When a neutral S antisite on the Pt site (next to 1 S and 5 Se) in a sheet of ordered PtS0.5Se1.5 (24-atom cell, from the pure elements) is calculated with PET-OMat-S (machine-learned potential), the E_form is 2.45 eV.
When a neutral In vacancy (site 4 of 6) in In6AlAs2Sb5 (Cm) (42-atom cell, from the pure elements) is calculated with GGA-PBEsol, the E_form is 2.07 eV.
When a neutral Ag vacancy in Cu7Ag (Cmmm, #65) (32-atom cell, Cu-rich) is calculated with GGA-PBEsol, the E_form is 1.53 eV.
When a neutral As vacancy (site 2 of 3) in AuPd3Ca2As4 (P-4m2, #115) (40-atom cell, from the pure elements) is calculated with r²SCAN+SOC (remark: doubtful: it includes the strain energy of another functional's geometry), the E_form is 0.88 eV.
When a neutral S vacancy (next to 1 Hf and 2 V) in VHf3S2Se6 (Cm, #8) (36-atom cell, from the pure elements) is calculated with MACE-MPA-0 (machine-learned potential) (remark: doubtful: it includes the strain energy of another functional's geometry), the E_form is 1.47 eV.
We ran HSE on a neutral Zn antisite on the Cu site in ZnCuHf (P-6m2, #187) (36-atom cell, from the pure elements) (remark: doubtful: it includes the strain energy of another functional's geometry) and found that its E_form is -0.19 eV.
When a neutral Li antisite on the Te site in a sheet of Li2TeI6 (63-atom cell, from the pure elements) is calculated with MACE-MPA-0 (machine-learned potential), the E_form is 0.00 eV.
When a neutral Nb vacancy (12-fold site) in Nb4Ru5Ir (P-1) (30-atom cell, from the pure elements) is calculated with r²SCAN, the E_form is 3.16 eV.